DFT results

At the r²SCAN ΔSCF on r²SCAN+rVV10 geometries level, a C atom (in C4H13N2Zr; bonded to 3 H and N; C-N 1.44 Å) of the adsorbed product of the step O-Zr(NMe2)3* → O-ZrH(NMe2)2* + MeN=CH2 (earlier: Zr(NMe2)4 binds at O-H and loses NMe2 as HNMe2) on α-cristobalite SiO$_{2}$(101) surface with 4.9 single silanol groups per nm² (θ = 0.61 nm⁻²) (remark: its lab check passed, but had no case like this; the product may have lower forms) shows a core-level C 1s binding energy (from the vacuum level of the adsorbate-free surface, calibrated to one measured line) of 291.44 eV.